We ran DFT-r2SCAN on PbTl₄Te₃ [I4/mcm, no. 140] and found that its energy of formation is -0.4 eV/atom. We ran DFT-PBEsol on CsCl-type LuPd [Pm-3m] and found that its energy of formation is -0.9 eV/atom. When shandite Sn₂Co₃S₂ is calculated with r2SCAN+rVV10, corrected for spin-orbit coupling, the energy of formation is -0.3 eV/atom. When rock-salt calcium selenide [Fm3̄m, no. 225] is calculated with revPBE+D3, the energy of formation is -2.1 eV/atom. In experiments on it, the formation enthalpy is -88 kcal/mol, or -1.91 eV/atom (298 K).